Within DFT-PBEsol, SnB₂TiS₆ (space group R-3, No. 148) (+1% biaxial strain in the (0001) plane) is found to have a lowest q = 0 optical phonon frequency ν_opt (minus sign if imaginary) of 50.42 cm⁻¹.
Within hybrid DFT (HSE06), Mo₃NbTa (space group R3m, No. 160) is found to have a calculated band gap Eg of 0.00 eV.
Au2GeO3 (space group Cc) was studied in MACE-MPA-0+D3(BJ) (machine-learned potential), where its compression modulus equals 58 GPa.
Within DFT (r2SCAN), InTlSe₂O₆F₂ (space group Pm, No. 6) is found to have a calculated band gap Eg of 2.18 eV.